Simulation summary

BaRh3Ge2 (space group P6/mmm), Al substituting for Ge, 1 in 12 | r2SCAN meta-GGA | density of states within about 0.4 eV of the Fermi energy 0.360 states/eV per atom
FeVTa₂ (space group P4/mmm), Co on the Fe site (Co(Fe)), 1 in 8 | DFT (PBEsol) | density of states within about 0.4 eV of the Fermi energy 0.818 states/eV per atom | spin polarisation near the Fermi level 6.63 % | largest local spin magnetic moment μ_spin 0.566 μB
ReMo₃S₆Se₂ (space group Pmm2), neutral S vacancy defect (Vac(S)) (next to 2 Mo and 1 Re), 24-atom cell | rev-vdW-DF2 | density of states within about 0.4 eV of the Fermi energy 0.208 states/eV per atom
Nb₃Si₅C₈ (space group P3m1) | r²SCAN+rVV10 | density of states within about 0.4 eV of the Fermi energy 0.322 states/eV per atom
GaLa₅Se₄ (space group I4/m), N on the Se site (N(Se)), 1 in 12 | BEEF-vdW | density of states within about 0.4 eV of the Fermi energy 0.542 states/eV per atom
Hf3Zr3TiN8 (space group R-3m) | HSE06 hybrid DFT | density of states within about 0.4 eV of the Fermi energy 0.178 states/eV per atom
Al₉Co₂Sr (space group P6/mmm) | r2SCAN meta-GGA | density of states within about 0.4 eV of the Fermi energy 0.173 states/eV per atom
AlPd₂ScSr (space group I4̄m2), neutral O interstitial (Oᵢ), 25-atom cell | HSE06 hybrid DFT | density of states within about 0.4 eV of the Fermi energy 0.488 states/eV per atom
Cu₂AgAu₂Pd₂ (space group C2/m), neutral Pd vacancy defect (Vac(Pd)), 28-atom cell | MS0 | density of states within about 0.4 eV of the Fermi energy 0.337 states/eV per atom
Ni₄PdV (space group F4̄3m), neutral N interstitial (Nᵢ), 24-atom cell | DFT (PBEsol) | density of states within about 0.4 eV of the Fermi energy 1.024 states/eV per atom
Ni₃Pt₂Fe₃Mn₂ (space group P4mm), Au on the Ni site (Au(Ni)) (site 2 of 3), 8.33% Au | DFT (PBEsol) (remark: not the ground state) | density of states within about 0.4 eV of the Fermi energy 1.045 states/eV per atom | spin polarisation near the Fermi level -14.11 % | net magnetic moment of the simulation cell (spin only) 63.38 μB | largest local spin magnetic moment μ_spin 3.054 μB
Mg₉Si₅ (space group P6₃/m) | r²SCAN+SOC | density of states within about 0.4 eV of the Fermi energy 0.067 states/eV per atom